Calculated properties

With MS2, we obtain for a 2D form of Cr2Cl3Br3 [R3, #146] (1 layer) a magnetic moment per atom of 0.75 μB per atom.
Calculations on the (100) surface of MnFeNi [I4mm] (3.6 Å film) with PBEsol yield a magnetic moment per atom of 2.25 μB per atom.
Calculations on Sc2MnS3 [Immm, #71] with r2SCAN (remark: not the ground state) yield a magnetic moment per atom of 0.73 μB per atom.
With r2SCAN, we obtain for a film, in (11-20) orientation, of MnSb (about 8 Å thick) a magnetic moment per atom of 1.78 μB per atom.
With AM05, we obtain for the (11-20) face of LiCrSSe [R3m, #160] (5.4 Å film) a magnetic moment per atom of 0.75 μB per atom.
With r²SCAN+rVV10, we obtain for the (0001) face of hexagonal Gd2O3 (11.7 Å film) a magnetic moment per atom of 2.80 μB per atom.
With PBE+U, we obtain for KRb3Ni2O4 [Amm2, #38] a magnetic moment per atom of 0.40 μB per atom.
Calculations on the (110) face of Fe2NiNO [I4mm, #107] (5.9 Å film) with LDA yield a magnetic moment per atom of 1.28 μB per atom.
With HSE06, we obtain for Ni4SiGeO8 [F-43m, #216] (remark: doubtful) a magnetic moment per atom of 0.57 μB per atom.
Calculations on BiCrS2Br2 [Pmm2, #25] with rev-vdW-DF2 yield a magnetic moment per atom of 0.50 μB per atom.
With PBE, we obtain for a film, in (0001) orientation, of Co (about 8 Å thick, with Pd for the outermost Co) a magnetic moment per atom of 0.94 μB per atom.
Calculations on the (100) surface of PdNi4 [C2/m] (10.8 Å film) with r2SCAN yield a magnetic moment per atom of 0.69 μB per atom.